Calculated properties

compound  system  theory  remark  result
amorphous InGaZnO4  O atom (bonded to 2 Ga and 1 Zn; 3.48 Å from the defect) at an O vacancy (charge +2; the missing O was bonded to 2 In, 1 Ga and 1 Zn; nearest metals Zn at 2.5 Å, In at 2.5 Å, Ga at 2.7 Å, In at 2.8 Å and Zn at 3.1 Å)  HSE06 on r2SCAN geometries  such values missed their lab check; a learned potential made the glass  C_Q (e²qQ/h) of ¹⁷O 5.66 MHz
a-InGaZnO (In:Ga:Zn = 1:1:2)  O atom (bonded to 2 In and 1 Ga; to 2 In, 1 Ga and 1 Zn without the defect; 3.43 Å from the defect) at an O vacancy (charge +2; the missing O was bonded to 2 In and 2 Zn; nearest metals Zn at 2.1 Å, In at 2.1 Å, In at 2.5 Å, Zn at 2.7 Å and Zn at 3.3 Å)  LAK on r2SCAN geometries  such values missed their lab check; a learned potential made the glass  C_Q (e²qQ/h) of ¹⁷O 2.43 MHz
amorphous In2O3  O atom (bonded to 4 In; 3.14 Å from the defect) at an O vacancy holding one H (charge +1; as H on metal; the missing O was bonded to 3 In; nearest metals In at 2.0 Å, In at 2.2 Å, In at 2.5 Å, In at 3.2 Å and In at 3.7 Å)  LAK on r2SCAN geometries  such values missed their lab check; a learned potential made the glass  C_Q (e²qQ/h) of ¹⁷O -1.92 MHz
a-InGaZnO (In:Ga:Zn = 4:2:3)  O atom (bonded to 1 In and 2 Ga; 3.37 Å from the defect) at an O vacancy (charge 0; the missing O was bonded to 2 In and 2 Ga; nearest metals Ga at 1.5 Å, Ga at 1.9 Å, In at 2.4 Å, In at 2.5 Å and Zn at 3.5 Å)  r2SCAN meta-GGA  such values missed their lab check; a learned potential made the glass; it may ionize in a larger cell  C_Q (e²qQ/h) of ¹⁷O -4.49 MHz; asymmetry parameter of the nuclear quadrupole interaction 0.77
a-InGaZnO (In:Ga:Zn = 1:3:6)  O atom (bonded to 1 Ga and 3 Zn; 3.79 Å from the defect) at interstitial H (charge -1; as a hydroxyl; nearest metals Ga at 2.4 Å, Zn at 2.6 Å, In at 2.7 Å, In at 2.7 Å and Zn at 3.0 Å)  LAK on r2SCAN geometries  such values missed their lab check; a learned potential made the glass; metals trap two of the electrons, and in HSE06 such forms are almost never as stable as charge +1  C_Q (e²qQ/h) of ¹⁷O -2.59 MHz
a-InGaO (In:Ga = 2:1)  O atom (bonded to 2 In and 2 Ga at 1.83 to 2.62 Å), defect-free quenched configuration #1  r2SCAN meta-GGA  such values missed their lab check; a learned potential made the glass  C_Q (e²qQ/h) of ¹⁷O 4.22 MHz; asymmetry parameter of the nuclear quadrupole interaction 0.46
a-InGaZnO (In:Ga:Zn = 5:1:3)  O atom (bonded to 4 In; 2.94 Å from the defect) at an O vacancy holding two H (charge 0; as two H on metals; the missing O was bonded to 2 In and 1 Zn; nearest metals In at 2.1 Å, In at 2.1 Å, Zn at 2.2 Å, In at 3.2 Å and Zn at 3.2 Å)  r2SCAN meta-GGA  such values missed their lab check; a learned potential made the glass  C_Q (e²qQ/h) of ¹⁷O -2.46 MHz; asymmetry parameter of the nuclear quadrupole interaction 0.76
a-InGaZnO (In:Ga:Zn = 2:2:1)  O atom (bonded to 2 In, 1 Ga and 1 Zn; 3.67 Å from the defect) at interstitial H (charge +1; as a hydroxyl; nearest metals Ga at 2.5 Å, In at 2.7 Å, Ga at 2.8 Å, Zn at 2.8 Å and In at 2.9 Å)  HSE06 on r2SCAN geometries  such values missed their lab check; a learned potential made the glass  C_Q (e²qQ/h) of ¹⁷O 2.97 MHz
a-InGaZnO (In:Ga:Zn = 2:3:1)  O atom (bonded to 2 In and 1 Ga; 3.20 Å from the defect) at an O vacancy holding one H (charge +1; as H on metal; the missing O was bonded to 1 In and 2 Ga; nearest metals Ga at 2.0 Å, In at 2.0 Å, Ga at 2.4 Å, Ga at 3.5 Å and Zn at 3.5 Å)  HSE06 on r2SCAN geometries  such values missed their lab check; a learned potential made the glass  C_Q (e²qQ/h) of ¹⁷O 5.40 MHz
amorphous Ga2O3  O atom (bonded to 3 Ga at 1.83 to 1.98 Å), defect-free, quenched sample 2  LAK on r2SCAN geometries  such values missed their lab check; a learned potential made the glass  C_Q (e²qQ/h) of ¹⁷O 5.04 MHz
a-InGaZnO (In:Ga:Zn = 3:1:2)  O atom (neighbours Ga at 1.84 Å (which has 5 O), In at 2.07 Å (4 O), In at 2.15 Å (6 O); 3.86 Å from the defect) at interstitial H (charge -1; as H on metal; nearest metals Zn at 1.7 Å, In at 1.9 Å, In at 2.8 Å, Zn at 3.0 Å and Zn at 3.2 Å)  LAK on r2SCAN geometries  such values missed their lab check; a learned potential made the glass; usually not the lowest form at this charge; includes a lasting rearrangement of the glass  C_Q (e²qQ/h) of ¹⁷O 4.49 MHz; asymmetry parameter of the nuclear quadrupole interaction 0.32
a-InGaZnO (In:Ga:Zn = 2:1:1)  O atom (bonded to 3 In and 1 Ga; 2.56 Å from the defect) at an O vacancy (charge 0; the missing O was bonded to 2 In, 1 Ga and 1 Zn; nearest metals Zn at 1.4 Å, In at 2.3 Å, In at 2.4 Å, Ga at 2.4 Å and Zn at 3.5 Å)  r2SCAN meta-GGA  such values missed their lab check; a learned potential made the glass; it may ionize in a larger cell  C_Q (e²qQ/h) of ¹⁷O 3.88 MHz; asymmetry parameter of the nuclear quadrupole interaction 0.48